{"compound": "sublimation of 1/2 Mo2Cl10(s) to MoCl5(g)", "system": "molecular crystal in the P21/c structure, primitive cell of 4 formula units", "method": "rev-vdW-DF2", "remark": "this method missed its lab check on differences between like compounds; probably too high, as the crystal has no thermal expansion or disorder; the crystal's vibrations may need more k-points; the crystal's electronic state is unsure", "ΔS_sub(298 K, 1 bar) [J/(mol K)]": 189}
{"compound": "α-cristobalite SiO2(101) with 4.9 single silanols per nm²", "system": "Cr atom (in CrHO3; bonded to 3 O, and to O of the surface) of the adsorbed product of the step O-CrO2Cl* + H2O → O-CrO2(OH)* + HCl (earlier: CrO2Cl2 binds at O-H and loses Cl as HCl), coverage 0.61 per nm²", "method": "HSE06 ΔSCF on r²SCAN+rVV10 geometries", "remark": "not checked against measurements; the product may have lower forms; less sure, as electrons probably drifted into a level that the hole pulls down; less sure for a transition metal in a compound", "Cr 2p3/2 CLS (reference: Cr bonded to 2 O and 2 Cl in CrO2Cl2 gas) [eV]": -0.87}
{"compound": "beta-Ga2O3", "space_group": "C2/m", "system": "Na on Ga's site, on the Ga site with 6 O neighbours at a mean 2.00 Å, net spin 1 μB at charge -1 and 0 μB at charge -2", "method": "HSE06 hybrid DFT", "E(-/2-) - E_VBM [eV]": 1.42, "E_CBM - E(-/2-) [eV]": 2.79}
{"compound": "amorphous In-Ga-Zn-O (In:Ga:Zn = 2:3:1)", "system": "In atom (neighbours O at 2.12, 2.15, 2.15 and 2.30 Å; H at 1.82 Å; nearest metal Zn at 3.04 Å; 1.82 Å from the defect) at interstitial H (charge -1; as H on metal; nearest metals In at 1.8 Å, Ga at 1.9 Å, In at 2.5 Å, Zn at 2.6 Å and In at 3.2 Å)", "method": "r2SCAN meta-GGA", "remark": "such values missed their lab check, which had only other elements; a learned potential made the glass; usually not the lowest form at this charge", "¹¹⁵In quadrupolar coupling constant C_Q [MHz]": 262, "asymmetry η_Q of the quadrupole coupling tensor": 0.38}